Calculated properties

At the r2SCAN+rVV10 level, a shorted capacitor of tetragonal (P4mm) BaTiO3 (001) on SrO-ended SrRuO3(001) and under TiN(001) (17 cation planes thick, ending in TiO2, cubic perovskite SrRuO3 and rock-salt TiN strained to fit the film, abrupt single-domain model, polarized away from the top interface) (remark: not checked against measurements; the top electrode is strained by up to 6.1%; a band edge is near the Fermi level in r2SCAN+rVV10, so carriers may spill into the film) shows an out-of-plane zero-field polarization of the structure in the film's middle of 34.3 μC/cm². At the r2SCAN+rVV10 level, a shorted capacitor of wurtzite Al0.67Sc0.33N (0001) between Mo(110) electrodes (8 cation planes thick, ordered alloy with zigzag chains of the rarer cation, bcc Mo strained to fit the film, abrupt single-domain model, with 1/3 N removed and 1/3 O added for each outermost cation at its top interface, polarized toward the top interface) (remark: not checked against measurements) shows an out-of-plane zero-field polarization of the structure in the film's middle (counted from the layered hexagonal structure) of 105.8 μC/cm², an electric displacement field in the film's middle of 105.3 μC/cm², an out-of-plane strain in the film's middle (relative to the bulk at the same in-plane lattice) of 0.0 % and a mean out-of-plane polar cation-anion offset in the bulk of 0.50 Å. At the r2SCAN+rVV10 level, the short-circuited Ir/PbTiO₃/Ir heterostructure (tetragonal P4mm film, all layers (001)-oriented) (16-cation-plane film, TiO₂-terminated at the bottom and PbO-terminated at the top, Ir (fcc) strained to the film in-plane lattice, sharp interfaces, single domain, polarization down, away from the top electrode) (remark: not checked against measurements; carriers spilled into the film in r2SCAN+rVV10, so barriers and fields reflect a pinned band edge, not the interface) shows an out-of-plane zero-field polarization of the structure in the film's middle of 70.1 μC/cm² and an electric displacement field in the film's middle of 67.7 μC/cm². At the r2SCAN+rVV10 level, a shorted capacitor of polar (Pca21) Hf0.5Zr0.5O2 (001) between Ta-ended TaN(111) electrodes (8 cation planes thick, ordered alloy, rock-salt TaN strained to fit the film, abrupt single-domain model, polarization counted from cubic fluorite, with 1/2 O removed for each outermost cation at its top interface, polarized away from the top interface) (remark: not checked against measurements; an electrode reconstructed) shows an out-of-plane zero-field polarization of the structure in the film's middle (counted from cubic fluorite) of 59.0 μC/cm², an electric displacement field in the film's middle of 60.4 μC/cm² and an out-of-plane strain in the film's middle (relative to the bulk at the same in-plane lattice) of -0.3 %. At the r2SCAN+rVV10 level, a shorted capacitor of wurtzite Al0.67Sc0.33N (0001) on Pt(111) and under W-ended WN(0001) (8 cation planes thick, ordered alloy with zigzag chains of the rarer cation, fcc Pt and NiAs-type WN strained to fit the film, abrupt single-domain model, polarized toward the top interface) (remark: not checked against measurements) shows an out-of-plane zero-field polarization of the structure in the film's middle (counted from the layered hexagonal structure) of 104.5 μC/cm², an electric displacement field in the film's middle of 103.6 μC/cm², an out-of-plane strain in the film's middle (relative to the bulk at the same in-plane lattice) of -0.3 % and a mean out-of-plane polar cation-anion offset in the bulk of 0.50 Å. According to r2SCAN+rVV10, a parallel-plate capacitor of wurtzite-type AlN(0001) with both Pt(111) plates grounded (8 cation planes thick, fcc Pt strained to fit the film, abrupt single-domain model, with 1 N added for each outermost cation at its top interface, polarized away from the top interface) (remark: not checked against measurements; an electrode reconstructed) has an out-of-plane zero-field polarization of the structure in the film's middle (counted from the layered hexagonal structure) of 133.8 μC/cm², an electric displacement field in the film's middle of 132.5 μC/cm² and an out-of-plane strain in the film's middle (relative to the bulk at the same in-plane lattice) of -0.1 %. According to r2SCAN+rVV10, a ferroelectric o-phase (Pca21) Hf₀.₅Zr₀.₅O₂ (001) layer between two grounded Ti-terminated TiN (111) contacts (8 cation planes thick, ordered alloy, rock-salt TiN strained to fit the film, abrupt single-domain model, polarization counted from cubic fluorite, with 1/2 O added and 1/2 H added for each outermost cation at its top interface, polarized toward the top interface) (remark: not checked against measurements) has an out-of-plane zero-field polarization of the structure in the film's middle (counted from cubic fluorite) of 55.1 μC/cm², an electric displacement field in the film's middle of 55.2 μC/cm², an out-of-plane strain in the film's middle (relative to the bulk at the same in-plane lattice) of -0.1 % and a mean out-of-plane polar cation-anion offset in the bulk of 0.29 Å.